Calculations on a Ga atom (bonded to 5 O; 3.83 Å from the defect) at an O vacancy holding one H (charge -1; as H on metal; the missing O was bonded to 3 Ga; nearest metals Ga at 1.6 Å, Ga at 1.6 Å, Ga at 2.1 Å, Ga at 3.3 Å and Ga at 3.4 Å) in am-Ga$_2$O$_3$ with LAK on r2SCAN geometries (remark: such values missed their lab check; a learned potential made the glass; metals trap two of the electrons, and in HSE06 such forms are almost never as stable as charge +1) yield a gallium-71 quadrupolar coupling C_Q of -15.3 MHz.
Calculations on a Ga atom (bonded to 4 O at 1.84 to 1.87 Å) (the highest in coupling of 3 such) in am-InGaZnO$_4$ (defect-free, quenched sample 8) with LAK on r2SCAN geometries (remark: such values missed their lab check; a learned potential made the glass) yield a gallium-71 quadrupolar coupling C_Q of 11.0 MHz.
Calculations on a Ga atom (bonded to 5 O; 2.27 Å from the defect) at interstitial H (charge +1; as a hydroxyl; nearest metals Ga at 2.3 Å, Ga at 2.4 Å, Ga at 2.5 Å, In at 3.1 Å and In at 3.2 Å) in In-Ga-O in the amorphous phase (In:Ga at. ratio 1:5) with HSE06 on r2SCAN geometries (remark: such values missed their lab check; a learned potential made the glass) yield a gallium-71 quadrupolar coupling C_Q of -28.3 MHz.
With LAK on r2SCAN geometries, we obtain for a Ga atom (bonded to 4 O at 1.83 to 1.88 Å) in amorphous In-Ga-Zn oxide (In:Ga:Zn = 3:1:1) (defect-free, quenched sample 3) (remark: such values missed their lab check; a learned potential made the glass) a gallium-71 quadrupolar coupling C_Q of 12.7 MHz.
Calculations on a Ga atom (with a share of the trapped electrons; neighbours O at 1.87, 1.88 and 2.03 Å; nearest metal In at 2.68 Å; 3.89 Å from the defect) at interstitial H (charge -1; as a hydroxyl; nearest metals Ga at 2.4 Å, Ga at 2.5 Å, Ga at 2.5 Å, Ga at 2.8 Å and In at 2.9 Å) in In-Ga-O in the amorphous phase (In:Ga at. ratio 1:1) with HSE06 on r2SCAN geometries (remark: such values missed their lab check; a learned potential made the glass; it may ionize in a larger cell; metals trap two of the electrons, and in HSE06 such forms are almost never as stable as charge +1; includes a lasting rearrangement of the glass; the sign means little, as η is near 1) yield a gallium-71 quadrupolar coupling C_Q of -25.1 MHz and an asymmetry parameter η of the electric field gradient tensor of 0.90.
With HSE06 on r2SCAN geometries, we obtain for a Ga atom (neighbours O at 1.80, 1.84 and 1.85 Å; H at 1.62 Å; nearest metal Ga at 3.15 Å; 1.62 Å from the defect) at an O vacancy holding two H (charge 0; as two H on metals; the missing O was bonded to 2 In and 2 Ga; nearest metals Ga at 2.1 Å, In at 2.1 Å, Ga at 2.2 Å, In at 2.5 Å and Ga at 3.3 Å) in In-Ga-O in the amorphous phase (In:Ga at. ratio 3:1) (remark: such values missed their lab check; a learned potential made the glass) a gallium-71 quadrupolar coupling C_Q of -14.7 MHz and an asymmetry parameter η of the electric field gradient tensor of 0.36.
With LAK on r2SCAN geometries, we obtain for a Ga atom (bonded to 4 O; 3.64 Å from the defect) at an O vacancy (charge 0; the missing O was bonded to 2 In, 1 Ga and 1 Zn; nearest metals In at 1.9 Å, In at 2.2 Å, Ga at 2.4 Å, Zn at 3.0 Å and Zn at 3.4 Å) in non-crystalline In–Ga–Zn oxide with [In]:[Ga]:[Zn] = 2:1:3 (remark: such values missed their lab check; a learned potential made the glass; includes a lasting rearrangement of the glass) a gallium-71 quadrupolar coupling C_Q of 15.9 MHz.
With DFT-r2SCAN, we obtain for a Ga atom (bonded to 4 O; 3.72 Å from the defect) at interstitial H (charge -1; as a hydroxyl; nearest metals Ga at 2.4 Å, Zn at 2.6 Å, In at 2.9 Å, Zn at 3.0 Å and Zn at 3.0 Å) in non-crystalline In–Ga–Zn oxide with [In]:[Ga]:[Zn] = 1:3:2 (remark: such values missed their lab check; a learned potential made the glass; metals trap two of the electrons, and in HSE06 such forms are almost never as stable as charge +1; includes a lasting rearrangement of the glass) a gallium-71 quadrupolar coupling C_Q of 27.4 MHz and an asymmetry parameter η of the electric field gradient tensor of 0.30.
Calculations on a Ga atom (bonded to 5 O; to 4 O without the defect; 2.53 Å from the defect) at an O vacancy holding one H (charge -1; as H on metal; the missing O was bonded to 3 In; nearest metals In at 2.1 Å, In at 2.1 Å, In at 2.2 Å, Ga at 3.3 Å and In at 3.3 Å) in amorphous In-Ga-Zn oxide (In:Ga:Zn = 2:1:2) with HSE06 on r2SCAN geometries (remark: such values missed their lab check; a learned potential made the glass; metals trap two of the electrons, and in HSE06 such forms are almost never as stable as charge +1) yield a gallium-71 quadrupolar coupling C_Q of 16.1 MHz.
With HSE06 on r2SCAN geometries, we obtain for a Ga atom (bonded to 5 O; 3.85 Å from the defect) at an O vacancy holding one H (charge +1; as H on metal; the missing O was bonded to 1 In and 2 Ga; nearest metals Ga at 1.9 Å, Ga at 2.0 Å, In at 2.3 Å, In at 3.3 Å and Ga at 3.5 Å) in In-Ga-O in the amorphous phase (In:Ga at. ratio 1:2) (remark: such values missed their lab check; a learned potential made the glass) a gallium-71 quadrupolar coupling C_Q of 12.4 MHz.
Calculations on a Ga atom (bonded to 5 O at 1.85 to 1.98 Å) in amorphous In-Ga-Zn oxide (In:Ga:Zn = 3:2:1) (defect-free, quenched sample 1) with DFT-r2SCAN (remark: such values missed their lab check; a learned potential made the glass) yield a gallium-71 quadrupolar coupling C_Q of -10.4 MHz and an asymmetry parameter η of the electric field gradient tensor of 0.50.
With HSE06 on r2SCAN geometries, we obtain for a Ga atom (bonded to 4 O; 2.36 Å from the defect) at interstitial H (charge +1; as a hydroxyl; nearest metals Ga at 2.4 Å, Ga at 2.6 Å, Ga at 2.6 Å, Ga at 2.8 Å and Ga at 3.4 Å) in Ga-Zn-O in the amorphous phase (Ga:Zn at. ratio 5:1) (remark: such values missed their lab check; a learned potential made the glass; includes a lasting rearrangement of the glass) a gallium-71 quadrupolar coupling C_Q of -19.0 MHz.
Calculations on a Ga atom (bonded to 4 O at 1.79 to 1.99 Å) in non-crystalline In–Ga–Zn oxide with [In]:[Ga]:[Zn] = 2:2:1 (defect-free, quenched sample 7) with DFT-r2SCAN (remark: such values missed their lab check; a learned potential made the glass) yield a gallium-71 quadrupolar coupling C_Q of 30.6 MHz and an asymmetry parameter η of the electric field gradient tensor of 0.71.
Calculations on a Ga atom (bonded to 4 O; 3.16 Å from the defect) at interstitial H (charge +1; as a hydroxyl; nearest metals Ga at 2.4 Å, Zn at 2.5 Å, Ga at 3.2 Å, In at 3.3 Å and In at 3.6 Å) in non-crystalline In–Ga–Zn oxide with [In]:[Ga]:[Zn] = 1:1:2 with LAK on r2SCAN geometries (remark: such values missed their lab check; a learned potential made the glass) yield a gallium-71 quadrupolar coupling C_Q of 21.5 MHz.
Calculations on a Ga atom (bonded to 4 O at 1.78 to 1.92 Å) in amorphous In-Ga-Zn oxide (In:Ga:Zn = 2:3:1) (defect-free, quenched sample 1) with LAK on r2SCAN geometries (remark: such values missed their lab check; a learned potential made the glass) yield a gallium-71 quadrupolar coupling C_Q of 22.3 MHz.
Calculations on a Ga atom (bonded to 4 O; 3.68 Å from the defect) at interstitial H (charge -1; as H on metal; nearest metals Zn at 1.7 Å, Zn at 1.8 Å, Zn at 2.6 Å, Zn at 3.3 Å and Zn at 3.3 Å) in amorphous Ga-Zn oxide (Ga:Zn = 1:5) with DFT-r2SCAN (remark: such values missed their lab check; a learned potential made the glass; usually not the lowest form at this charge; the sign means little, as η is near 1) yield a gallium-71 quadrupolar coupling C_Q of -15.1 MHz and an asymmetry parameter η of the electric field gradient tensor of 0.94.
Calculations on a Ga atom (bonded to 4 O; 3.63 Å from the defect) at an O vacancy holding two H (charge 0; as two H on metals; the missing O was bonded to 3 In and 1 Zn; nearest metals In at 2.0 Å, In at 2.2 Å, In at 2.3 Å, Zn at 3.1 Å and Ga at 3.6 Å) in amorphous In-Ga-Zn oxide (In:Ga:Zn = 2:1:1) with DFT-r2SCAN (remark: such values missed their lab check; a learned potential made the glass) yield a gallium-71 quadrupolar coupling C_Q of 18.3 MHz and an asymmetry parameter η of the electric field gradient tensor of 0.17.
With LAK on r2SCAN geometries, we obtain for a Ga atom (bonded to 4 O; 2.36 Å from the defect) at an O vacancy holding one H (charge -1; as H on metal; the missing O was bonded to 3 Ga; nearest metals Ga at 1.8 Å, Ga at 2.4 Å, Ga at 2.5 Å, Ga at 2.6 Å and Zn at 3.0 Å) in Ga-Zn-O in the amorphous phase (Ga:Zn at. ratio 2:1) (remark: such values missed their lab check; a learned potential made the glass; metals trap two of the electrons, and in HSE06 such forms are almost never as stable as charge +1) a gallium-71 quadrupolar coupling C_Q of 27.7 MHz.
Calculations on a Ga atom (bonded to 4 O at 1.83 to 1.88 Å) in non-crystalline In–Ga–Zn oxide with [In]:[Ga]:[Zn] = 3:1:2 (defect-free, quenched sample 4) with HSE06 on r2SCAN geometries (remark: such values missed their lab check; a learned potential made the glass) yield a gallium-71 quadrupolar coupling C_Q of 15.8 MHz.
With LAK on r2SCAN geometries, we obtain for a Ga atom (bonded to 4 O; 3.07 Å from the defect) at an O vacancy (charge +2; the missing O was bonded to 1 In, 2 Ga and 1 Zn; nearest metals Zn at 2.3 Å, In at 2.6 Å, Ga at 2.8 Å, Ga at 2.9 Å and Ga at 3.1 Å) in non-crystalline In–Ga–Zn oxide with [In]:[Ga]:[Zn] = 1:3:6 (remark: such values missed their lab check; a learned potential made the glass; the sign means little, as η is near 1) a gallium-71 quadrupolar coupling C_Q of 9.6 MHz.
Calculations on a Ga atom (bonded to 4 O; 4.00 Å from the defect) at an O vacancy (charge 0; the missing O was bonded to 1 Ga and 3 Zn; nearest metals Zn at 1.5 Å, Ga at 1.7 Å, Zn at 1.8 Å, Zn at 2.5 Å and Ga at 3.3 Å) in Ga-Zn-O in the amorphous phase (Ga:Zn at. ratio 1:1) with LAK on r2SCAN geometries (remark: such values missed their lab check; a learned potential made the glass; the sign means little, as η is near 1) yield a gallium-71 quadrupolar coupling C_Q of -3.9 MHz.
With LAK on r2SCAN geometries, we obtain for a Ga atom (bonded to 4 O; 3.10 Å from the defect) at an O vacancy holding one H (charge +1; as H on metal; the missing O was bonded to 2 In and 1 Ga; nearest metals In at 1.9 Å, In at 2.1 Å, Ga at 2.6 Å, Ga at 3.1 Å and Ga at 3.3 Å) in In-Ga-O in the amorphous phase (In:Ga at. ratio 2:1) (remark: such values missed their lab check; a learned potential made the glass) a gallium-71 quadrupolar coupling C_Q of 20.7 MHz.
Calculations on a Ga atom (neighbours O at 1.86, 1.99, 1.99 and 2.17 Å; H at 1.63 Å; nearest metal Zn at 2.91 Å; 1.63 Å from the defect) at interstitial H (charge -1; as H on metal; nearest metals Ga at 1.6 Å, Zn at 1.8 Å, Zn at 2.8 Å, Ga at 2.9 Å and Ga at 2.9 Å) in Ga-Zn-O in the amorphous phase (Ga:Zn at. ratio 1:2) with DFT-r2SCAN (remark: such values missed their lab check; a learned potential made the glass; usually not the lowest form at this charge) yield a gallium-71 quadrupolar coupling C_Q of -32.2 MHz and an asymmetry parameter η of the electric field gradient tensor of 0.59.